r2SCAN+D3(BJ) gives a vanadium atom occupying a S lattice site in GaS (R-3m, no. 166) (25% V) a lattice parameter a of 3.477 Å, a unit-cell edge length c of 22.35 Å, a ⟨d_NN⟩ (dopant site, 3-fold coordination) of 2.350 Å and a ΔV_atom/V_atom of -9.645 %.
r2SCAN gives LuPtP (P-6m2, no. 187) a lattice parameter a of 4.066 Å, a unit-cell edge length c of 3.809 Å, a mass per unit volume of 12.21 g/cm3, a mean nearest-neighbour distance of 2.573 Å and a shortest interatomic distance of 2.347 Å.
r2SCAN gives ordered In₀.₂₅Ga₀.₇₅As (Pmm2, no. 25) a lattice parameter a of 4.076 Å, a b-axis lattice constant of 8.173 Å and a unit-cell edge length c of 5.785 Å.
r2SCAN predicts that Ga substituting for Pt in Pt2Si (I4/mmm) (12.5% Ga) has a lattice parameter a of 3.951 Å, a unit-cell edge length c of 6.010 Å, a ⟨d_NN⟩ (dopant site, 10-fold coordination) of 2.725 Å and a ΔV_atom/V_atom of 1.223 %.
r2SCAN predicts that ordered In₀.₂₅Al₀.₇₅P (R3m, no. 160) has a lattice parameter a of 3.946 Å and a unit-cell edge length c of 38.75 Å.
r2SCAN gives Ga2SiTe (I-42d) a lattice parameter a of 5.914 Å and a unit-cell edge length c of 11.81 Å.
r2SCAN gives Sc_Ti in Ti₃Sn (Pm-3m, no. 221) (8.33% Sc) a lattice parameter a of 4.181 Å, a ⟨d_NN⟩ (dopant site, 12-fold coordination) of 2.993 Å and a ΔV_atom/V_atom of 1.949 %.
r2SCAN gives VPd (P4/nmm, no. 129) a lattice parameter a of 3.054 Å, a unit-cell edge length c of 6.084 Å, a mass per unit volume of 9.210 g/cm3, a mean nearest-neighbour distance of 2.570 Å and an average bond length from V to its 14 closest atoms of 2.789 Å.
PBEsol predicts that La2Mn3ZnGe4 (P-4m2) has a lattice parameter a of 4.079 Å and a unit-cell edge length c of 10.81 Å.
HSE06 predicts that S_N in Lu₂C₃N₆ (R32, no. 155) (1 in 24) has a lattice parameter a of 6.293 Å, a unit-cell edge length c of 14.92 Å, an average nearest-neighbor distance at the doped site of 1.733 Å and a ΔV_atom/V_atom of 0.662 %.
r2SCAN predicts that ZrMoCN (P3, no. 143) has a lattice parameter a of 5.349 Å and a unit-cell edge length c of 5.905 Å.
r2SCAN gives Ga_Si in GeSiCSn (Pmc2₁, no. 26) (1 in 8) a lattice parameter a of 3.707 Å, a b-axis lattice constant of 6.534 Å, a unit-cell edge length c of 6.022 Å, a ⟨d_NN⟩ (dopant site, 2-fold coordination) of 2.037 Å and a ΔV_atom/V_atom of 0.548 %.
r2SCAN gives La substituting for Ca (next to 3 Ag, 6 P and 3 Zn) in Ca3Ag2Zn2P4 (P-3m1) (1 in 9) a lattice parameter a of 4.231 Å, a unit-cell edge length c of 14.47 Å, a ⟨d_NN⟩ (dopant site, 12-fold coordination) of 3.193 Å and a ΔV_atom/V_atom of 0.639 %.
r2SCAN gives TiRu2Ni3Al4 (P4mm) a lattice parameter a of 2.993 Å, a unit-cell edge length c of 14.21 Å, a mass per unit volume of 6.964 g/cm3, a mean nearest-neighbour distance of 2.523 Å and a shortest interatomic distance of 2.497 Å.
r2SCAN gives Ge substituting for B (site 1 of 2) in ZnB4O7 (Cmcm) (1 in 16) a lattice parameter a of 10.89 Å, a b-axis lattice constant of 6.528 Å, a unit-cell edge length c of 5.334 Å, a ⟨d_NN⟩ (dopant site, 4-fold coordination) of 1.852 Å and a ΔV_atom/V_atom of 4.324 %.
r2SCAN gives scheelite-type KReO₄ a lattice parameter a of 5.697 Å and a unit-cell edge length c of 12.51 Å. Measurements on it find a = 5.675, c = 12.7 Å (scheelite).